First-principles data

DFT-LDA predicts that an isolated sheet of WSnS2Se2 (Cm) (1 layer) (remark: doubtful) has a workfunction of 5.9 eV.
B3LYP predicts that the Se_S^{0} defect (site 2 of 2) in Pb7S3Se4 (C2/m) (28-atom cell) has a theoretical widest DOS gap near the Fermi level EF of 1.249 eV and a theoretical energy of the lowest unoccupied state relative to the highest occupied state of 1.249 eV.
HSE predicts that the V_K^{0} defect (site 2 of 2) in K2InBiCl6 (R3) (30-atom cell) (remark: doubtful) has a theoretical widest DOS gap near the Fermi level EF of 1.161 eV, a total spin magnetic moment of the cell of 0.500 Bohr magnetons and a largest local magnetic moment (spin contribution) of 0.208 Bohr magnetons.
r²SCAN predicts that BaRh2In(10-10) (P63/mmc) (8.0 Å film) has a density of states N(E) averaged over approximately EF ± 0.2 eV of 0.817 states/eV per atom.
rVV10 predicts that the Ti_Mo^{0} defect (site 1 of 2) in WTiMo2Te8 (P1) (24-atom cell) (remark: doubtful: it relaxed to a cell whose proportions differ from the given one's by over 8%) has a density of states N(E) averaged over approximately EF ± 0.4 eV of 0.689 states/eV per atom.
r²SCAN predicts that the Ni_Ti^{0} defect in Ti2NiZn5 (I4/mmm) (32-atom cell, from the pure elements) has an E_form of 0.1 eV.
r²SCAN gives a (100) slab of dicobalt nitride (Co2N) (Pnnm) (8.4 Å film) (remark: doubtful: the average over energy may be far from the value at the Fermi level itself, and can even change the other way) a density of states N(E) averaged over approximately EF ± 0.2 eV of 0.881 states/eV per atom.
r²SCAN gives the Al_As^{0} defect (site 3 of 7) in InGa3Al3As7 (R3m) (42-atom cell) (remark: doubtful: the moment doesn't fit the electron count, so bands are partly filled on this k-mesh) a theoretical widest DOS gap near the Fermi level EF of 0.207 eV and a theoretical energy of the lowest unoccupied state relative to the highest occupied state of 0.000 eV.
r²SCAN gives SnGe2Si9 (Cm) an a-axis length of 17.18 angstrom, a unit cell dimension b of 3.938 angstrom and a lattice parameter c of 7.875 angstrom.
TASK predicts that a neutral Te vacancy (site 5 of 5) in a sheet of Sb4STe5 (20-atom cell) has a theoretical widest DOS gap near the Fermi level EF of 0.406 eV and a theoretical energy of the lowest unoccupied state relative to the highest occupied state of 0.406 eV.
DFT-LDA gives Ca3Ag3AsSb2(10-10) (P-62m) (19.0 Å film) (remark: doubtful: it includes the strain energy of another functional's geometry) a surface energy per unit area of 1.0 J m-2.
TM predicts that the V_Au^{0} defect (next to 3 Bi and 5 Sb) in In3Au4Sb3Bi2 (Cm) (36-atom cell, from the pure elements) (remark: doubtful: it includes the strain energy of another functional's geometry) has an E_form of 0.5 eV.
DFT-LDA gives Mg4Ga2N(110) (I41/amd) (4.5 Å film) (remark: doubtful) a density of states N(E) averaged over approximately EF ± 0.2 eV of 0.285 states/eV per atom.
r²SCAN gives Hf4W2Al5Sn (Cm) (close pair) a density of states N(E) averaged over approximately EF ± 0.4 eV of 0.539 states/eV per atom and an E_int of the pair (< 0 for attraction) of 0.214 eV.
optB88-vdW predicts that the V_Pd^{0} defect (site 3 of 3) in Sr4PtPd5P6 (Immm) (32-atom cell, from the pure elements) (remark: doubtful: it includes the strain energy of another functional's geometry) has an E_form of 0.9 eV.
vdW-DF3-opt1 gives TaPt2Se4STe (Cm) a density of states N(E) averaged over approximately EF ± 0.4 eV of 0.356 states/eV per atom.